Calculated properties

* Ti2Ni-type Hf2Rh, Hf-site Sc (Sc_{Hf}) (6-fold site), 1 out of 16: MS-B86bl DOS near EF (about ±0.4 eV) 0.883 states/eV per atom
* CoNiCu3 [R3m]: MACE-MPA-0 (machine-learned potential) (remark: without LO-TO splitting) maximum zone-center phonon frequency (no LO-TO splitting) 246 1/cm
* HgZnTe2 [P63mc, no. 186]: r2SCAN meta-GGA lattice parameter a 4.478 Å, unit-cell edge length c 14.71 Å
* Tl5BiTe4, film, in (110) orientation,, about 9 Å thick, orientation given in the ordered crystal's axes, with indium in place of the outermost thallium: HSE06 hybrid DFT CBM depth below vacuum 3.62 eV